LDA run on CdZn₂WAs₄ (space group I4̄2m), keeping the MgZn₂WAs₄ lattice finished: DOS within ~0.2 eV of E_F = 0.216 states/eV per atom
rVV10 run on ZnSb₂Te (space group R3m) finished: E_form = -0.14 eV atom⁻¹
PBEsol run on zirconium monosulfide (space group P4/nmm), (110)-plane biaxial strain: -0.8% finished: DOS within ~0.2 eV of E_F = 0.648 states/eV per atom, elastic strain energy = 2.437 meV atom⁻¹, average in-plane normal stress (+ tensile, − compressive) = -2.959 GPa
vdW-DF-cx run on CaLaCu (space group Cmcm), on the lattice of CaLaNi finished: DOS within ~0.2 eV of E_F = 1.222 states/eV per atom
HSE06 run on CaLaIn₄ (space group Imm2) finished: cell volume per atom = 28.0 A^3/atom
HISS run on ZrSiCSn (space group P3m1) finished: calculated bandgap energy = 0.00 eV
PBEsol run on bismuth indate (space group Pna2₁), (001)-plane biaxial strain: -1.2% finished: elastic strain energy = 2.265 meV atom⁻¹, average in-plane normal stress (+ tensile, − compressive) = -2.126 GPa
PBEsol run on FrNa₂AsS₄ (space group I4̄2m) finished: cell volume per atom = 28.4 A^3/atom
PBEsol run on Co₄FeNi₃ (space group Im3̄m) (remark: without LO-TO splitting) finished: maximum zone-center phonon frequency (no LO-TO splitting) = 293 cm^-1
LAK run on Zr4BN3 (space group Pm-3m) finished: cell volume per atom = 13.0 A^3/atom
PBEsol+D3 run on Sb2S2Te (space group R-3m) finished: cell volume per atom = 25.3 A^3/atom
PBEsol run on Hg3Mg5S5Se3 (space group P3m1) (remark: doubtful: the gap is so narrow that the bands may be inverted) finished: hole effective mass m_h* harmonically averaged over directions = 0.234 m₀
DD-RSH-CAM run on anatase (titanium(IV) oxide), under uniaxial strain of +0.8% in the [001] direction finished: calculated direct gap E_g,dir = 5.056 eV; vs observed: unstrained TiO2 (anatase, I41/amd): smallest direct gap 3.5 eV
PET-OMat-S (machine-learned potential) run on Zr₄Te₃Se (space group C2) finished: Hill-averaged shear modulus G_H = 59.75 GPa, Hill-averaged Young's modulus = 150.3 GPa, Poisson's ratio (Voigt–Reuss–Hill average) = 0.258, longitudinal sound velocity v_l (polycrystalline) = 4.990 km/s, S-wave velocity of the polycrystalline material = 2.851 km/s, Debye temperature from elastic constants = 330.0 K
LDA+U run on La₂GaFeO₆ (space group R3̄) (remark: not the ground state) finished: maximum spin magnetic moment on a single atom = 4.141 μB
r2SCAN run on ScTiMn₄ (space group F4̄3m) (remark: doubtful) finished: lowest zone-center optical phonon frequency (negative if imaginary) = 191.3 cm^-1